DFT results

1. HCOO adsorbed on the Rh(211) surface precovered with 5.6 × 10^14 Cl atoms/cm², supercell area of 1.07 nm²: rev-vdW-DF2 shortest bond from adsorbate O to surface Rh 2.08 Å, longest O-C bond length within the adsorbate 1.27 Å, C-H bond length within the adsorbate 1.11 Å